DFT results

Si(100)-(2×1):H (one H per dimer atom), reaction Si-H* + SiH3(NSi2H6) → Si-SiH3* + disilazane (ligand exchange on a hydrogen-ended surface), 1.18 nm² surface cell by HSE06-D3(BJ)//r2SCAN+rVV10 with a CCSD(T) cluster correction (remark: not checked against measurements) → E(TS) − E(adsorbed reactants) 1.81 eV, transition-state energy relative to the separated reactants 1.22 eV, reverse barrier from the adsorbed products 1.35 eV, overall barrier for reaction and desorption, taken as the largest uphill energy difference from any earlier to any later state 1.81 eV
amorphous SiO$_{2}$ slab terminated with OH at an areal density of 4.1 nm⁻², etch step (*O)2Si(OH)2 + H2O(g) → (*O)Si(OH)3 + *OH (H2O breaking the Si-O back bond, with a neighbouring group of the surface as the proton's relay; once the site has reacted with 1 H2O), Si center with Si-O distances of 1.62, 1.63, 1.63 and 1.64 Å before reaction, 1.64 Å bond cleaved, 1.45 nm² simulation cell by HSE06-D3(BJ)//r2SCAN+rVV10 with a ωB97M-V cluster correction (remark: r2SCAN+rVV10 missed its lab check on barriers; one patch of a glass that a learned potential made; one site of one small amorphous model; the surface is metastable, as it has a lower form) → E(TS) − E(adsorbed reactants) 2.36 eV, transition-state energy relative to the separated reactants 1.63 eV, energy barrier for the reverse reaction 1.83 eV